Computed values

## YSbS3 in P21/m, (010) surface, 12.2 Å film
BLYP results
electron affinity χ: 3.17 eV

## δ-LiAlO2, (110) facet, 9.6 Å thin film
GGA-PBEsol results
electron affinity χ: 2.07 eV